Simulation summary

Compound & Symmetry & Case & Method & Remark & Result \\
\hline
Ag4Rb2S3 & C2/m & rubidium vacancy (V_Rb), site 4i at 0.17 0 0.34 & HSE06 & - & (0/1−) acceptor level above the valence band 0.03 eV; (0/1−) acceptor level below the conduction band 0.91 eV \\
hafnium zirconate & Pc & hafnium–oxygen divacancy (V_Hf–V_O), an ordered alloy & r2SCAN & v_Hf–v_O(-4) may not be converged; v_Hf–v_O(-6) may not be converged & (4−/6−) transition level above the valence band 4.70 eV \\
MgCrO4 & Cmcm & Tb on Mg's site & r²SCAN with HSE06 band edges & further charges may be stable; 4f levels left out & (1+/0) donor level above the valence band 2.50 eV; (1+/0) donor level below the conduction band 1.28 eV \\
Ba5Si2N6 & P212121 & interstitial Si & DD-RSH-CAM & - & (4+/3+) transition level above the valence band 0.87 eV; (4+/3+) transition level below the conduction band 1.97 eV; (1+/0) donor level above the valence band 2.01 eV; (1+/0) donor level below the conduction band 0.82 eV \\
Cu3Tb3Sb4 & I-43d & tellurium substituting for antimony (Te_Sb) & HSE06 & further charges may be stable; 4f levels left out & (1+/0) donor level above the valence band 0.58 eV; (1+/0) donor level below the conduction band 0.00 eV \\
Sn2TeS3 & C2/m & nitrogen substituting for sulfur (N_S), site 4i at 0.03 0 0.83 & r²SCAN+rVV10 with HSE06 band edges & - & (1+/1−) transition level above the valence band 0.68 eV; (1+/1−) transition level below the conduction band 0.38 eV \\
Bi2SrO4 & C2/m & nickel substituting for bismuth (Ni_Bi), site 4i at 0.42 0 0.73 & HSE06 & - & (1+/0) donor level above the valence band 0.58 eV; (1+/0) donor level below the conduction band 3.20 eV; (0/1−) acceptor level above the valence band 1.60 eV; (0/1−) acceptor level below the conduction band 2.18 eV; (1−/2−) double acceptor level above the valence band 3.74 eV; (1−/2−) double acceptor level below the conduction band 0.04 eV \\
KS2O3 & Cc & interstitial H & DD-RSH-CAM & - & (1+/0) donor level above the valence band 3.69 eV; (1+/0) donor level below the conduction band 3.72 eV; (0/1−) acceptor level above the valence band 3.94 eV; (0/1−) acceptor level below the conduction band 3.47 eV \\